At the r2SCAN+rVV10 level, initially bare GaN(10-10), after adsorbing 1.0 HCl per nm² (0.99 nm² cell) (remark: from a provisional projection) shows a mean Cl-Ga ICOHP for added chlorine bonded to 1 Ga of -6.99 eV and a ⟨ICOBI⟩(Cl–Ga), added Cl, CN_Ga = 1 of 0.87.

At the r2SCAN+rVV10 level, hydroxyl-covered β-Ga2O3(010) (5.8 bridging and 5.8 terminal OH/nm²) after OH-to-Cl ligand exchange at 2.9 sites/nm² (1.37 nm² supercell) (remark: from a provisional projection) shows a mean Cl-Ga ICOHP for added chlorine bonded to 1 Ga of -6.20 eV and a ⟨ICOBI⟩(Cl–Ga), added Cl, CN_Ga = 1 of 0.76.

According to r2SCAN+rVV10, GaAs(110) + 13.3 Cl/nm² (adsorbed on the bare surface) (1.35 nm² supercell) (remark: a rebuilt layer, which a real surface needn't reach; from a provisional projection) has a mean Cl-Ga ICOHP for added chlorine bonded to 1 Ga of -6.77 eV and a ⟨ICOBI⟩(Cl–Ga), added Cl, CN_Ga = 1 of 0.91.